According to PBEsol, MgTiIrTl (space group #216) has an elastic constant C44 of 50.75 GPa and a Poisson's ratio (Hill average) of 0.437.
At the PET-OMAD-S (machine-learned potential) level, chalcopyrite CdSnP$_{2}$ (space group #122) shows an elastic constant C44 of 41.15 GPa, a Poisson's ratio (Hill average) of 0.286, a longitudinal speed of sound in a polycrystal of 4.559 km/s, a transverse speed of sound in a polycrystal of 2.494 km/s and an elastic Debye temperature of 283.0 K. When CdSnP2 (I-42d) is measured, the Debye temperature is 264 K (chalcopyrite).
At the rVV10 level, Rb2Zn2H4ClF (space group I4/mmm) shows an elastic constant C44 of 22.31 GPa, a Poisson's ratio (Hill average) of 0.312, a longitudinal speed of sound in a polycrystal of 4.223 km/s, a transverse speed of sound in a polycrystal of 2.207 km/s and an elastic Debye temperature of 292.8 K.
At the PET-OMat-S (machine-learned potential) level, Y$_{2}$ZnAlC (space group #123) shows an elastic constant C44 of 58.71 GPa, a Poisson's ratio (Hill average) of 0.211, a longitudinal speed of sound in a polycrystal of 5.941 km/s, a transverse speed of sound in a polycrystal of 3.596 km/s and an elastic Debye temperature of 439.9 K.